{"compound": "tetragonal (P42/nmc) ZrO2 with Y on 6.25% of the cation sites and compensating vacancies on 1.56% of the O sites", "system": "clamped to the polar phase's (001) plane at -3% biaxial strain, in its own lowest orientation, one quasi-random Zr30Y2O63 cell", "method": "DFT (LDA)", "remark": "the same calculation in r2SCAN+rVV10 missed its lab check", "orientationally averaged static dielectric constant, clamped cell": 30.8, "out-of-plane static permittivity at constant strain, with the four-fold axis perpendicular to the film": 22.7, "lowest eigenvalue of the clamped static dielectric tensor": 22.7, "intermediate principal static κ at fixed strain": 34.4, "largest principal static dielectric constant at fixed strain": 35.5}
{"compound": "ZrO₂ in the tetragonal P42/nmc structure with Mg replacing 3.12% of the cations, charge-balanced by vacancies on 1.56% of the O sites", "system": "zero stress, one Zr₃₁MgO₆₃ special quasirandom structure (SQS)", "method": "DFT-PBEsol", "remark": "the same calculation in r2SCAN+rVV10 missed its lab check", "orientationally averaged static dielectric constant, clamped cell": 50.7, "lowest eigenvalue of the clamped static dielectric tensor": 20.6, "intermediate principal static κ at fixed strain": 63.9, "largest principal static dielectric constant at fixed strain": 67.5}
{"compound": "Sn-doped t-Hf₀.₅Zr₀.₅O₂ (P42/nmc, 6.25% Sn on cation sites)", "system": "Hf₁₅Zr₁₅Sn₂O₆₄ SQS supercell, one configuration, matched to the polar phase's (001) plane at 0% biaxial strain, own lowest-energy orientation", "method": "DFT-r2SCAN", "remark": "the same calculation in r2SCAN+rVV10 missed its lab check", "orientationally averaged static dielectric constant, clamped cell": 63.0, "out-of-plane static permittivity at fixed strain, fourfold axis in plane": 86.8, "lowest eigenvalue of the clamped static dielectric tensor": 17.6, "intermediate principal static κ at fixed strain": 79.4, "largest principal static dielectric constant at fixed strain": 92.1}
{"compound": "tetragonal (P42/nmc) Hf0.5Zr0.5O2 with Ca on 6.25% of the cation sites and compensating vacancies on 3.12% of the O sites", "system": "clamped to the polar phase's (001) plane at 0% biaxial strain, in its own lowest orientation, one quasi-random Hf15Zr15Ca2O62 cell", "method": "r²SCAN+rVV10", "remark": "this method missed its lab check; the tetragonal cell is distorted, and is tetragonal only on average", "orientationally averaged static dielectric constant, clamped cell": 32.3, "out-of-plane static permittivity at fixed strain, fourfold axis in plane": 37.2, "lowest eigenvalue of the clamped static dielectric tensor": 24.4, "intermediate principal static κ at fixed strain": 29.9, "largest principal static dielectric constant at fixed strain": 42.5}